First-principles data

gaseous [SrBr2]2 was studied in PBE0-D3(BJ), where its closest Sr-Br separation between the central atom and its ligands equals 2.759 Å, its r_max(Sr–Br), central atom to ligand equals 3.070 Å, its IAO atomic charge at the Sr centre equals 1.73 e, its Bader charge of the central Sr atom equals 1.60 e and its distance between the two central atoms equals 3.677 Å.